r²SCAN predicts that SrMg₂Sn₄ (C2/c) has a bulk modulus K of 42 GPa.
r²SCAN predicts that PdAg₃ (Pmmn) has an average Pd Bader charge of -0.21 e and an average Ag Bader charge of 0.07 e.
r²SCAN gives Hf2ZrPt9 (P4/mmm) a shortest Hf–Pt distance of 2.83 Å, a shortest Pt–Pt distance of 2.83 Å and a shortest Zr–Pt distance of 2.84 Å.
r²SCAN predicts that Ca₂MgPd₅Zn₂ (P4/mbm) has a CIELAB lightness L* of 80, an a* coordinate in CIELAB color space of 6, a color parameter b* of 0.00 and a CIELAB chroma C* of 6.
r2SCAN+rVV10 predicts that In₂Se₂S (I4₁md) has a mean atoms-in-molecules (AIM) basin volume for In of 20.6 Å³, a mean atoms-in-molecules (AIM) basin volume for Se of 36.6 Å³ and a mean atoms-in-molecules (AIM) basin volume for S of 41.2 Å³.
r²SCAN gives Tl₂CaIrO₆ (P2₁/c) a formation energy per atom of -1.33 eV/atom.
r²SCAN gives YFeRh₄Ga₂ (P4/mmm) a plasma frequency of 2.71 eV, a vF,rms of 3.22 ×10⁵ m/s, a ρ0 × λ of 28.8 ×10⁻¹⁶ Ω m², a min. plasma freq. of 2.55 eV, a maximum plasma energy ħω_p of 3.02 eV and a ρλ product along the best axis of 18.9 ×10⁻¹⁶ Ω m².
r2SCAN+U gives Sr₂Cu(HSeO₃)₂(SeO₃)₂ (P-1) a shortest H–O distance of 0.99 Å, a shortest Se–O distance of 1.66 Å, a shortest Cu–O distance of 1.94 Å and a shortest Sr–O distance of 2.56 Å.
r²SCAN gives Ag2Zn3Al7 (P2/m) an elastic constant C44 of 43.2 GPa, an elastic constant C55 of 17.1 GPa, an elastic constant C66 of 28.6 GPa, an elastic constant C15 of 1.2 GPa, an elastic constant C25 of 11.8 GPa and an elastic constant C35 of 8.6 GPa.
r2SCAN+U gives Bi₂NiPtO₈ (P2/m) an average volume per atom of 12.1 Å^3/atom.
When VO(OH)2 (C2/c) is measured, the density is 3.24 g/cm³ (duttonite). r2SCAN+U+rVV10 predicts that VO(OH)₂ (C2/c) has a shear elastic modulus of 49.0 GPa, a Young's modulus (Y) of 122 GPa, a ν of 0.25, a density of 3.35 g/cm³, a bulk modulus B of 77.1 GPa and a universal elastic anisotropy index of 1.1.
r²SCAN gives Rh2Cm2O7 (Fd-3m) an unscreened free-carrier plasma energy ħω_p of 1.53 eV, a solar absorptance of an opaque sample of 73 %, a T_lum (film thickness 10 nm) of 80 % and a mean interband ε″ (800–2500 nm) of 7.7.